First-principles data

1. InGaSSe (P3m1), sheet, 4 layers: rVV10 (remark: doubtful) ionization potential (IP) 5.85 eV
2. Hf3Si2 (P4/mbm), Zn substituting for Si, 1 in 12: DFT-HSE06 substitutional energy 1.90 eV
3. tetragonal BeCu2SiTe4 (#121), substitutional antimony impurity at the tellurium site, 1 in 16: DFT-r2SCAN lattice constant a 5.789 Å, c lattice constant 11.96 Å, avg. dopant–NN distance (4 neighbors) 2.512 Å, volume change per atom -0.212 %
4. monoclinic CoFeNi10 (#12): DFT-r2SCAN (remark: doubtful: two programs disagree under PBEsol) ΔEf -0.04 eV per atom
5. AgHgSI (P212121), (010) surface, 7.6 Å film: TASK electron affinity (EA) 3.23 eV
6. orthorhombic Mo13Ti3 (#38), neutral molybdenum vacancy (site 4 of 7), 32-atom cell, Ti-rich: DFT-HSE06 (remark: doubtful: it includes the strain energy of another functional's geometry) ΔEf 4.24 eV
7. monoclinic BiO4Sc (#13): DFT-HSE06 cell volume per atom 12.5 Å³ per atom
8. monoclinic Al3As4In3Sb2 (#8), neutral antimony-on-indium antisite (next to 3 As and 1 Sb), 36-atom cell: vdW-DF3-opt1 theoretical energy gap between occupied and unoccupied states 0.059 eV
9. orthorhombic FeNi2 (#63): PBEsol+DMFT largest paramagnetic-state d-shell local moment at long times 2.397 Bohr magnetons, maximum instantaneous local moment of a d shell 2.671 Bohr magnetons
10. cubic O2Si (#229): DFT-HSE06 theoretical widest band gap in the vicinity of the Fermi level 7.265 eV, theoretical energy gap between occupied and unoccupied states 7.265 eV; vs experiment: O2Si (α-quartz, P3121): band gap 8.9 eV
11. trigonal AuCuNi2Sn4 (#164): DFT-HSE06 near-Fermi-level density of states (DOS, window half-width ≈ 0.2 eV) 0.313 states/eV per atom
12. rhombohedral O9Te4 (#148), substitutional zirconium impurity at the tellurium site (6-fold site), 1 in 8: DFT-r2SCAN (remark: doubtful: it includes the strain energy of another functional's geometry) substitutional energy -4.68 eV
13. cubic As4Ga3In (#221): DFT-r2SCAN cell volume per atom 20.1 Å³ per atom
14. rhombohedral Co6Ru (#148), (10-11) face, 8.3 Å film: GAM near-Fermi-level density of states (DOS, window half-width ≈ 0.2 eV) 1.164 states/eV per atom, degree of spin polarisation around EF -74.15 %, max. atomic spin moment ms 2.036 Bohr magnetons
15. cubic Al7Cr (#225), neutral helium interstitial defect, 32-atom cell, Al-rich: MS1 (remark: doubtful: it includes the strain energy of another functional's geometry) ΔEf 3.71 eV
16. monoclinic LaPtSn2 (#11), substitutional bismuth impurity at the tin site (site 1 of 3), 1 in 16: AM05 near-Fermi-level density of states (DOS, window half-width ≈ 0.4 eV) 0.374 states/eV per atom
17. tialite (Al2O5Ti), substitutional chromium impurity at the titanium site, 1 in 6: DFT-r2SCAN substitutional energy 3.80 eV
18. orthorhombic Ag5Pd (#65), (100) face, 6.1 Å film: DFT-PBEsol E_surf 1.25 J/m^2
19. tetragonal Ag8Sc10SiSn (#139): PET-MAD-S 1.6 (machine-learned potential) Voigt–Reuss–Hill shear modulus 26.50 GPa, modulus of elasticity (Hill average) 71.29 GPa, ω_max(Γ) of the simulation cell 246.3 cm-1, E_mix (ref. Sc5Ag4Si and Sc5Ag4Sn, both P4/mmm) 8.449 meV atom⁻¹, isotropic Poisson ratio (VRH) 0.345, polycrystalline P-wave velocity 4.312 km s⁻¹
20. monoclinic FeNiSe4 (#14), (001) face, 11.5 Å film: DFT-HSE06 (remark: doubtful) theoretical VBM–CBM gap 0.39 eV
21. monoclinic AlInSSe (#8): SevenNet-0 (machine-learned potential) ΔEf -0.74 eV per atom
22. orthorhombic AuCu2Pd2 (#63): DFT-PBEsol K0 184 GPa
23. trigonal Pb2S2SeSn (#164), (10-10) face, 10.9 Å film: HISS (remark: doubtful: it includes the strain energy of another functional's geometry) E_surf 0.25 J/m^2
24. orthorhombic AlCa2Ga (#63), substitutional lead impurity at the gallium site, 1 in 8: DFT-PBEsol near-Fermi-level density of states (DOS, window half-width ≈ 0.4 eV) 0.624 states/eV per atom
25. monoclinic O3SrZr (#15): rVV10 theoretical VBM–CBM gap 4.19 eV
26. rhombohedral Cu18Ga11Y6Zn (#155): DFT-PBEsol near-Fermi-level density of states (DOS, window half-width ≈ 0.4 eV) 0.475 states/eV per atom
27. monoclinic F11NaVZr2 (#12), substitutional sulfur impurity at the fluorine site (site 4 of 5), 1 in 22: r2SCAN+rVV10 substitutional energy 4.02 eV
28. Cs2PbBr4 (C2/m), (100) surface, 12.5 Å film: DFT-r2SCAN ionization potential (IP) 5.60 eV
29. hexagonal Au2InSr (#194): MACE-MPA-0 (machine-learned potential) (remark: without LO-TO splitting) ω_max(Γ) 118 cm-1
30. tetragonal Ag5Pt4 (#139), neutral platinum-on-silver antisite (next to 6 Ag and 6 Pt), 27-atom cell, Ag-rich: DFT-r2SCAN ΔEf 0.12 eV
31. ScIn3Cr2O12 (Amm2): DFT-r2SCAN cell volume per atom 12.2 Å³ per atom
32. arsenopyrite-type IrN2, (010) face, 4.9 Å film: TPSS (remark: doubtful: it includes the strain energy of another functional's geometry) E_surf 0.77 J/m^2